First-principles data

With r2SCAN meta-GGA, we obtain for α-UO3 (10-10) (P-3m1, trigonal) (19.5 Å film) a surface energy of 0.73 J/m².